Calculated properties

RPBE on rescaled PBEsol geometries run on Ni (space group Fm-3m), [011]-oriented step edge on the (100) face, unreconstructed, one layer high, from the vicinal (3 -1 1) surface with terraces 3.7 Å wide (remark: the same calculation in r2SCAN+rVV10 missed its lab check) finished: step formation energy E_step per unit cell along the step = 164 meV, ledge energy per unit length = 65.4 meV/Å
LDA on rescaled PBEsol geometries run on Pt (space group Fm-3m), [011]-oriented step edge on the (100) face, unreconstructed, one layer high, from the vicinal (3 -1 1) surface with terraces 4.2 Å wide (remark: the same calculation in r2SCAN+rVV10 missed its lab check) finished: step formation energy E_step per unit cell along the step = 148 meV, ledge energy per unit length = 53.5 meV/Å